PET-OMat-S (machine-learned potential) run on Sc3Zr3VBi2 [P-62m] finished: formation enthalpy = -0.22 eV atom⁻¹
MACE-MPA-0 (machine-learned potential) run on BaSP2O8 [C2/m] finished: formation enthalpy = -2.00 eV atom⁻¹
hybrid DFT (HSE06) run on W3Pt [Pm-3n] finished: formation enthalpy = 0.06 eV atom⁻¹
DFT (r2SCAN) run on CsVCl6 [F-43m] finished: formation enthalpy = -1.49 eV atom⁻¹
PET-OMat-S (machine-learned potential) run on Pu4As3P [Pm-3m] finished: formation enthalpy = -1.16 eV atom⁻¹
MACE-MPA-0 (machine-learned potential) run on Gd6TaO12 [R-3] finished: formation enthalpy = -3.51 eV atom⁻¹
DFT (r2SCAN) run on Li4MgP2 [R-3m] finished: formation enthalpy = -0.68 eV atom⁻¹
DFT (r2SCAN) run on VSi2C3 [Cm] finished: formation enthalpy = -0.10 eV atom⁻¹
vdW-DF-C09 run on Sc6PBi5 [C2/m] (remark: doubtful: it includes the strain energy of another functional's geometry) finished: formation enthalpy = -0.85 eV atom⁻¹
DFT (r2SCAN) run on tetragonal Sr2FeMoO6 [I4/m] finished: formation enthalpy = -2.63 eV atom⁻¹
DFT (r2SCAN) run on LaYAg3Zn [Cm] finished: formation enthalpy = -0.33 eV atom⁻¹
hybrid DFT (HSE06) run on Ir6Pt [C2/m] finished: formation enthalpy = 0.03 eV atom⁻¹